Calculated properties

r2SCAN meta-GGA gives V_O + N near the interface of a-Al₂O₃ on a-InGa₃Zn₂O₈ (0.4 Å into the amorphous Al2O3 from interface 2) (remark: one site in one model; includes a wider rearrangement of the stack; an unsure charge correction; the same calculation in HSE06 missed its lab check) a (+4/+3) charge transition level above the a-InGa₃Zn₂O₈ VBM of 0.89 eV and a (+4/+2) charge transition level above the a-InGa₃Zn₂O₈ VBM of 0.87 eV.